r2SCAN meta-GGA gives YSc4O in Cmcm a Vzz at the Y nucleus of 4.57 ×10²¹ V/m², an EFG asymmetry parameter η at the Y site of 0.42, a Vzz at the O nucleus of 2.68 ×10²¹ V/m², an EFG asymmetry parameter η at the O site of 0.53, a magnitude of CQ(O) of 1.66 MHz and a highest zero-field quadrupole resonance frequency of the O nuclei of 0.473 MHz.
r2SCAN meta-GGA predicts that UNi2Sn in Fm-3m has a lightness in the CIE L*a*b* color space of 76, a CIELAB a* of -3, a colour coordinate b* of 8 and a C* (CIELAB color) of 9.